Simulation summary

With r2SCAN with semicore states, we obtain for an In atom (bonded to 5 O at 2.11 to 2.19 Å) in amorphous In-Zn mixed oxide with a molar In-to-Zn ratio of 2:1 (defect-free quenched configuration #8) (remark: such values missed their lab check, which had only other elements; a learned potential made the glass; the sign means little, as η is near 1) a quadrupole coupling constant C_Q of ¹¹⁵In of 77 MHz.
With r2SCAN ΔSCF on r2SCAN+rVV10 geometries, we obtain for a Si atom (in Cl3Si; bonded to 3 Cl, and to O of the surface) of the adsorbed product of the step O-H* + SiCl4 → O-SiCl3* + HCl on hydroxylated wurtzite ZnO(10-10), with 3.0 terminal OH, 3.0 bridging OH and 3.0 H2O per nm² (coverage 0.75 per nm²) (remark: its lab check passed, but had no case like this; the product may have lower forms) a Si 2p3/2 BE (vs. E_vac of the adsorbate-free surface, one-point calibration to experiment) of 107.85 eV.
Calculations on a P–F defect pair (P_Si–F_i) in 4H-silicon carbide (4H polytype, charge state 0, point group Cs) with PBEsol at r2SCAN's lattice (remark: further local modes may be missing) yield a mean separation of the defect's phosphorus atom from 4 neighbouring carbon atoms of 1.833 Å and a mean separation of the defect's fluorine atom from 3 neighbouring silicon atoms of 1.882 Å.
With DD-PBE0 on HSE06 geometries, we obtain for a Si–Ta defect pair (Si_Hf–Ta_Hf) in HZO (space group Pc, #7) (polar orthorhombic phase, Hf and Zr in alternate (001) planes, charge 0, spin 1/2, about C1 symmetry, nucleus: O with 1 Ta at 2.10 Å, 2 Zr at 2.15 to 2.20 Å and 1 Hf at 2.26 Å, 2.1 Å from the atom with the most spin) (remark: this charge is never the stable one; the sign means little, as η is near 1) a ¹⁷O quadrupolar coupling constant C_Q of 0.79 MHz.
Calculations on a vacancy of Ga next to interstitial H in zinc-blende GaAs (space group F-43m) (net spin 1 μB at charge -1 and 0 μB at charge -2) with HISS (remark: such values missed their lab check) yield a PL band width W(0 K) for electron capture by the -1 state of 0.18 eV.
Calculations on the reaction BH3(g) + Cl* → BH2* + HCl(g) (exchange with a surface group; the two bonds swap partners) at a surface Ge atom on Cl-covered Ge(111) (1.25 nm² cell) with rev-vdW-DF2//r2SCAN+rVV10 (remark: not checked against measurements) yield a binding energy before reaction (negative if bound) of -0.22 eV, a ΔE_rxn from the separated reactants to the separated products of 0.17 eV, an energy of reaction from isolated reactants to adsorbed products, before any product desorbs of 0.03 eV and an energy required to desorb the gaseous product of 0.14 eV.
With r2SCAN+rVV10, we obtain for Pd6 cluster on Ag(111) (energetically preferred 3D or upright adsorption geometry) a shortest Pd-Pd internuclear distance in the cluster of 2.61 Å, a shortest bond length to surface Ag of 2.62 Å, a q_B(cluster) of -0.61 e, a cluster-projected net spin moment, Hirshfeld scheme of 0.0 μB and a cluster–substrate binding energy excluding the relaxation of the detached cluster (positive = bound) of 9.90 eV.
Calculations on an O interstitial defect in 2H-molybdenum ditelluride (space group P63/mmc, #194) with r2SCAN+rVV10 with HSE06 band edges (remark: a lower state may be missing; a charge may not be stable) yield a charge-state transition level (0/-1) referenced to the VBM of 1.19 eV and a charge-state transition level (0/-1) under the CBM of 0.00 eV.
Calculations on BP atop Se-Mo-S (bottom to top) MoSSe, AbA Ca stacking (atomic planes listed from the bottom, A/B/C for anions, layers strained to share one in-plane unit cell) with rev-vdW-DF2 with spin-orbit coupling (remark: not checked against measurements) yield a VB edge position at K relative to E_vac on the upper side of -5.353 eV, a VBM weight on layer 1 from the bottom of 8 %, a VBM weight on layer 2 from the bottom of 92 %, a CBM energy at the K point referenced to the top-surface vacuum level of -4.383 eV, a wavefunction weight on layer 1 from the bottom at the conduction band edge E_c of 12 % and a wavefunction weight on layer 2 from the bottom at the conduction band edge E_c of 88 %.
With GGA-PBEsol, we obtain for a random distribution of Ga on the Si sublattice of titanium disilicide (space group Fddd, #70) (concentration 4% on the silicon sublattice, 2.9 per 100 sites overall) an RMS atomic displacement from lattice sites of 0.03 Å and a max. principal strain vs. ideal crystal of equal volume, any cell, ±2 % points of 0.1 %.
Calculations on the reaction Ga* + 3 F* + 2 Zn(C2H5)2(g) → GaF(C2H5)2(g) + 2 ZnF(C2H5)(g) at the added Ga atom (originally bonded to 6 F) on (01-12) surface of GaF3 with one extra GaF3 unit (periodic surface cell, 2.01 nm² in area) with rev-vdW-DF2//r2SCAN+rVV10 (remark: r2SCAN+rVV10 missed its lab check on which materials etch) yield an overall reaction energy, normalized per atom removed of 1.21 eV.
With HSE06 on r2SCAN geometries, we obtain for an O atom (bonded to 4 Zn; 3.64 Å from the defect) at an O vacancy holding one H (charge +1; as H on metal; the missing O was bonded to 4 Zn; nearest metals Zn at 1.7 Å, Zn at 1.9 Å, Zn at 2.1 Å, Zn at 2.4 Å and Zn at 3.4 Å) in amorphous Ga-Zn mixed oxide with a molar Ga-to-Zn ratio of 1:2 (remark: such values missed their lab check; a learned potential made the glass) a ¹⁷O quadrupolar coupling constant C_Q of 2.39 MHz.